Crystal	Symmetry	Functional	Volume [Å³/atom]
Ti4In3	I4/mmm	r²SCAN	19.1
Y16Al15MoO48	P-1	r2SCAN0	10.2
Y2Pt4Ga3	Cmce	r²SCAN	17.8
Ca3Ni3(AsO4)4	P21/c	r2SCAN+U	13.2